{"compound": "ordered VS1.5Te0.5", "space_group": "P3m1", "method": "PBE+rVV10L", "remark": "doubtful: it includes the strain energy of another functional's geometry", "formation energy from the elements [eV/atom]": -0.77}
{"compound": "ReMoSe4", "space_group": "P-6m2", "method": "rev-vdW-DF2", "formation energy from the elements [eV/atom]": -0.38}